1. hydrolysis of the Ge–N bond by liquid water in the Ge(OH)3-NHGe(OH)3 cluster model of an oxidized germanium nitride surface, microsolvated by 3 additional waters, in pure water, associative channel, not the lowest located: r2SCAN-D4/SMD//B3LYP-D4 (remark: this method missed its lab check) Gibbs energy of activation at 25 °C taken as the largest increase from the reactants or any preceding minimum 36.5 kJ mol⁻¹